[PBE+D3(BJ)] Au4C2N3F3 (P-62m) (remark: doubtful): unit-cell parameter c = 9.088 angstrom
[PBE+D3(BJ)] ordered Ga₀.₂Al₀.₈P (Imm2, No. 44), -0.5% uniaxial strain along [010] (remark: doubtful): electron effective mass = 0.33 m_e
[PBE+rVV10L] CoGe₂ (cobalt germanide) (Cmce, No. 64), +1% uniaxial strain along [010]: calculated band gap E_g = 0.00 eV [observed: unstrained CoGe2 (phase not stated): band gap 0 eV (metallic, no gap)]
[WC] Ru₂Co₂PdNi₃ intermetallic (Pmm2, No. 25): mean atomic volume = 11.8 Å³/atom